{"compound": "Ca2ScCu4Ge3 (calcium scandium copper germanide)", "space_group": "P-4m2, No. 115", "method": "LDA", "electronic DOS in a window of about ±0.2 eV centered on the Fermi energy [states/eV per atom]": 0.429}
{"compound": "ordered Ta0.5Nb0.5B2", "space_group": "Cmmm, No. 65", "method": "GGA-PBEsol", "mean atomic volume [Å³/atom]": 9.1}
{"compound": "SnPt2S4Se2", "space_group": "P3m1, No. 156", "system": "+1.5% biaxial strain in the (0001) plane", "method": "HSE06+D3", "theoretical electronic band gap [eV]": 1.03}
{"compound": "CrTi2HfN4 (chromium titanium hafnium nitride)", "space_group": "Cmmm, No. 65", "method": "HSE", "theoretical electronic band gap [eV]": 0.00}